First-principles data

According to PBEsol, the (010) facet of Sn2Si3CGe4 in Imm2 (6.0 Å thick) has a density of states within about 0.2 eV of the Fermi energy of 0.405 states/eV per atom.
According to PBEsol, the (11-20) facet of NbSi2C3 in P3m1 (4.7 Å thick) has a density of states within about 0.2 eV of the Fermi energy of 0.236 states/eV per atom.
According to r2SCAN, FeCoB in Fmmm has a density of states within about 0.2 eV of the Fermi energy of 0.535 states/eV per atom, a spin polarization ratio near the Fermi energy of -52.71 % and a highest spin magnetic moment among all atomic sites of 2.321 Bohr magnetons.
According to PBEsol, the (001) facet of Fe in Fm-3m (3.4 Å thick) has a density of states within about 0.2 eV of the Fermi energy of 0.893 states/eV per atom, a spin polarization ratio near the Fermi energy of -41.04 % and a highest spin magnetic moment among all atomic sites of 2.593 Bohr magnetons.
At the PBE level, a (10-10)-oriented film of MnBi (approximately 11 Å thick, with P on the outermost Bi sites) shows a density of states within about 0.2 eV of the Fermi energy of 0.500 states/eV per atom, a spin polarization ratio near the Fermi energy of -4.75 % and a highest spin magnetic moment among all atomic sites of 3.619 Bohr magnetons.
According to PBE, the (110) surface of MnCo2Au in Pmm2 (6.4 Å film) has a density of states within about 0.2 eV of the Fermi energy of 1.048 states/eV per atom, a spin polarization ratio near the Fermi energy of -63.47 % and a highest spin magnetic moment among all atomic sites of 3.829 Bohr magnetons.
According to r2SCAN, TaWMo in Amm2 has a density of states within about 0.2 eV of the Fermi energy of 0.443 states/eV per atom.
According to AM05, a (111)-oriented film of Mo (approximately 8 Å thick, with Nb on the outermost Mo sites) has a density of states within about 0.2 eV of the Fermi energy of 0.825 states/eV per atom.
According to PBE, the (001) surface of IrPt4 in I4/m (5.9 Å film) has a density of states within about 0.2 eV of the Fermi energy of 1.827 states/eV per atom.
At the PBE+U level, the (100) facet of rutile VO2 in P4_2/mnm (4.6 Å thick) (remark: doubtful: the cells may be in different spin or electronic states, so their differences needn't come from the stated change) shows a density of states within about 0.2 eV of the Fermi energy of 0.220 states/eV per atom.
At the PW91 level, the (100) surface of In6Al in C2/m (11.7 Å film) shows a density of states within about 0.2 eV of the Fermi energy of 0.504 states/eV per atom.
According to PBEsol, Cr3Te2Se in P-6m2 has a density of states within about 0.2 eV of the Fermi energy of 0.460 states/eV per atom, a spin polarization ratio near the Fermi energy of 60.11 % and a highest spin magnetic moment among all atomic sites of 3.804 Bohr magnetons.
According to PBE, the (100) facet of MnFeNi2 in I-4m2 (5.2 Å thick) (remark: not the ground state) has a density of states within about 0.2 eV of the Fermi energy of 1.102 states/eV per atom, a spin polarization ratio near the Fermi energy of -26.39 % and a highest spin magnetic moment among all atomic sites of 3.834 Bohr magnetons.
According to r2SCAN+rVV10, the (001) facet of HfNi4As2 in P4_2/mnm (7.5 Å thick) has a density of states within about 0.2 eV of the Fermi energy of 0.786 states/eV per atom.
At the PBE level, the (11-20) facet of HfMoN2 in P-6m2 (3.6 Å thick) shows a density of states within about 0.2 eV of the Fermi energy of 0.649 states/eV per atom.
At the r2SCAN level, the (10-11) surface of Sn4As3 in R-3m (10.6 Å film) shows a density of states within about 0.2 eV of the Fermi energy of 0.355 states/eV per atom.
According to r2SCAN, TiPt8 in I4/mmm has a density of states within about 0.2 eV of the Fermi energy of 0.910 states/eV per atom.
At the r2SCAN level, the (10-10) facet of VMoN2 in P-3m1 (7.2 Å thick) shows a density of states within about 0.2 eV of the Fermi energy of 0.633 states/eV per atom.
At the LDA level, the (100) facet of β-Sn in I4_1/amd (8.9 Å thick) (remark: doubtful: the k-mesh, or the interpolation on it, may be too coarse) shows a density of states within about 0.2 eV of the Fermi energy of 0.618 states/eV per atom.
According to LDA, MoPt2-type VPt2 has a density of states within about 0.2 eV of the Fermi energy of 0.722 states/eV per atom and an avg. Fermi velocity vF of 4.457 10⁵ m/s.
According to LDA, the (010) surface of ZrSn2 in Fddd (12.1 Å film) has a density of states within about 0.2 eV of the Fermi energy of 0.576 states/eV per atom.
At the r2SCAN level, the (10-10) facet of dhcp Co (4.3 Å thick) shows a density of states within about 0.2 eV of the Fermi energy of 0.769 states/eV per atom, a spin polarization ratio near the Fermi energy of -63.52 % and a highest spin magnetic moment among all atomic sites of 1.961 Bohr magnetons.
At the PBE level, the (10-10) surface of TaN in P-62m (7.5 Å film) shows a density of states within about 0.2 eV of the Fermi energy of 0.372 states/eV per atom.
According to PBE, the (110) surface of TiTaRu2 in P4/mmm (6.5 Å film) has a density of states within about 0.2 eV of the Fermi energy of 0.777 states/eV per atom.